crystal  space group  method  remark  result
Sn2Ag2La  P4/nmm, No. 129  DFT (r2SCAN)  -  states at the Fermi level 0.44 per eV per atom
CoKIO6  P312, No. 149  DFT (r2SCAN)  -  largest spin moment within a sphere 0.75 μB
PmNaS2  R-3m, No. 166  DFT (r2SCAN)  -  electron mass (in the ab plane) 0.50 m_e; electron mass (along c) 0.68 m_e
RhCa3C4  C2/m, No. 12  DFT (r2SCAN)  -  field gradient Vzz (Rh) -23.3 ×10²¹ V/m²; field gradient's asymmetry (Rh) 0.23
TaYSr2O6  I4/m, No. 87  DFT (r2SCAN)  -  mean Bader charge (Sr) 1.63 e; mean Bader charge (Y) 2.21 e; mean Bader charge (Ta) 3.01 e; mean Bader charge (O) -1.41 e
double perovskite WFeLaNaO6  -  r2SCAN+U  -  electron mass (along c) 9.8 m_e; electron mass (along b) 13 m_e; electron mass (along a) 18 m_e
Y4Sn2C  I4/mmm  DFT (r2SCAN)  -  shear modulus 47.2 GPa; Young's modulus 116 GPa; Poisson ratio 0.23; density 5.49 g/cm³; hydrostatic bulk modulus 72.1 GPa; universal anisotropy index 0.52
Ni6MgSi6  P6/mmm, No. 191  DFT (r2SCAN)  metallic, and in good metals electrons carry most of the heat  bulk over shear modulus 2.07; longitudinal sound speed 7.15 km/s; transverse sound speed 3.87 km/s; mean sound speed 4.32 km/s; Debye temperature 563 K; minimum lattice thermal conductivity 1.6 W/(m K)